Calculated properties

Task: estimate the r²SCAN+SOC result for AsMo₂P₃Ta₂(010) (Cm, #8) (8.3 Å film).
Answer: mean density of states in a window of roughly ±0.2 eV centred on EF 0.547 states/eV per atom

Q: What does DFT (PBEsol) give for CNNb₂(112̄0) (P3m1, #156) (6.5 Å film)?
A: The mean density of states in a window of roughly ±0.2 eV centred on EF is 0.561 states/eV per atom.

Q: What does DFT (PBEsol) give for Pt₂SSeTe₂(112̄0) (P3m1, #156) (3.9 Å film)?
A: The mean density of states in a window of roughly ±0.2 eV centred on EF is 0.472 states/eV per atom.

Task: estimate the RPBE result for N₂TiZr (R3̄m, #166).
Answer: mean density of states in a window of roughly ±0.2 eV centred on EF 0.374 states/eV per atom

Task: estimate the DFT (PBE) result for CHf₂N₂Zr(010) (Imm2, #44) (9.1 Å film).
Answer: mean density of states in a window of roughly ±0.2 eV centred on EF 0.207 states/eV per atom

Q: What does PW91 give for As₂CsFe₂(101) (I4/mmm, #139) (3.6 Å film)?
A: The mean density of states in a window of roughly ±0.2 eV centred on EF is 0.733 states/eV per atom, the DOS spin polarization near EF is -62.89 % and the maximum local spin moment is 2.288 μ_B.

Q: What does DFT-LDA give for Ge₂PdPt(010) (P2₁/m, #11) (3.6 Å film)?
A: The mean density of states in a window of roughly ±0.2 eV centred on EF is 0.391 states/eV per atom.

Q: What does DFT-LDA give for NbSeTe (P63mc)?
A: The mean density of states in a window of roughly ±0.2 eV centred on EF is 1.015 states/eV per atom.